Calculated properties

## LaAg2Zn9 (space group No. 166)
r²SCAN results
resistivity times mean free path along worst axis: 25.1 ×10⁻¹⁶ Ω m²

## Mo2RhPt5 (space group No. 38)
r²SCAN results
resistivity times mean free path along worst axis: 28.2 ×10⁻¹⁶ Ω m²

## Cu4Au4Ga (space group No. 139)
r²SCAN results
resistivity times mean free path along worst axis: 9.89 ×10⁻¹⁶ Ω m²

## Y3Co2Au (space group P4/mmm)
r²SCAN results
resistivity times mean free path along worst axis: 46.2 ×10⁻¹⁶ Ω m²

## Co5RhTe12 (space group C2/m)
r²SCAN+rVV10 results
resistivity times mean free path along worst axis: 95.4 ×10⁻¹⁶ Ω m²

## Cu15Zn (space group P4/mmm)
r²SCAN results
resistivity times mean free path along worst axis: 7.56 ×10⁻¹⁶ Ω m²

## ThRh2Si2 (space group No. 139)
r²SCAN results
resistivity times mean free path along worst axis: 17.2 ×10⁻¹⁶ Ω m²

## Pt7AuBi2Sb2 (space group No. 139)
r²SCAN results
resistivity times mean free path along worst axis: 40.8 ×10⁻¹⁶ Ω m²

## CaIrSn (space group No. 129)
r²SCAN+rVV10 results
resistivity times mean free path along worst axis: 27.9 ×10⁻¹⁶ Ω m²

## Y4InGa (space group P21/m)
r²SCAN results
resistivity times mean free path along worst axis: 86.9 ×10⁻¹⁶ Ω m²
spin polarisation of current: -3 %

## Ru2CuAl3 (space group No. 65)
r²SCAN results
resistivity times mean free path along worst axis: 19.7 ×10⁻¹⁶ Ω m²

## AgGa6Al12 (space group No. 148)
r²SCAN results
resistivity times mean free path along worst axis: 12.1 ×10⁻¹⁶ Ω m²

## Zr2CoCuGe2 (space group No. 156)
r²SCAN results
resistivity times mean free path along worst axis: 247 ×10⁻¹⁶ Ω m²

## Sc6Fe2In (space group No. 71)
r²SCAN results
resistivity times mean free path along worst axis: 61.9 ×10⁻¹⁶ Ω m²
spin polarisation of current: 29 %

## BaSrMgRh (space group No. 160)
r²SCAN+rVV10 results
resistivity times mean free path along worst axis: 29.8 ×10⁻¹⁶ Ω m²
spin polarisation of current: -8 %

## GdTi6Sn4 (space group No. 166)
r²SCAN results
resistivity times mean free path along worst axis: 38.3 ×10⁻¹⁶ Ω m²
spin polarisation of current: 27 %

## Rh3Pd2Ga3 (space group No. 71)
r²SCAN results
resistivity times mean free path along worst axis: 18.3 ×10⁻¹⁶ Ω m²

## Hf2Mn (space group No. 12)
r²SCAN results
resistivity times mean free path along worst axis: 82.7 ×10⁻¹⁶ Ω m²

## LaMg11Pd (space group No. 12)
r²SCAN results
resistivity times mean free path along worst axis: 22.3 ×10⁻¹⁶ Ω m²

## CrCuAu6 (space group P4/mmm)
r²SCAN results
resistivity times mean free path along worst axis: 15.1 ×10⁻¹⁶ Ω m²
spin polarisation of current: -9 %

## LaVSb3 (space group No. 57)
r²SCAN+rVV10 results
resistivity times mean free path along worst axis: 243 ×10⁻¹⁶ Ω m²

## La2PdGe (space group No. 11)
r²SCAN results
resistivity times mean free path along worst axis: 92.2 ×10⁻¹⁶ Ω m²

## Sr2RhPdGa4 (space group No. 38)
r²SCAN results
resistivity times mean free path along worst axis: 23.0 ×10⁻¹⁶ Ω m²

## Cr3NiB3 (space group No. 63)
r²SCAN results
resistivity times mean free path along worst axis: 41.4 ×10⁻¹⁶ Ω m²